freestanding (100)-oriented ZrO2 thin film 4 cation layers thick, cut from the ferroelectric orthorhombic Pca2_1 phase, bulk P along [001], H2O surface density of 2 per 26 Å² on each of the two faces / r2SCAN+rVV10 (remark: not checked against measurements; the bare film is only metastable; sensitive to the arrangement of H) / Δ(E_vac − E_VBM) relative to the bare film (bulk VBM, mean of the two faces) -1.60 eV
freestanding (101)-oriented HfO2 thin film 8 cation layers thick, cut from the ferroelectric orthorhombic Pca2_1 phase, polar direction c, surface excess of 1 O per 36 Å² on each side, as peroxo species / HSE06 on r2SCAN+rVV10 geometries (remark: not checked against measurements; the bare film is only metastable; it may have no barrier to the lower form; only metastable) / Δ(E_vac − E_VBM) relative to the bare film (bulk VBM, mean of the two faces) 0.89 eV